the single-layer tool (HSE06, on r²SCAN+rVV10's structure) predicts that Bi1 Sb1 Te3 in No. 160 has a HSE06 band gap of the free-standing monolayer of 1.19 eV.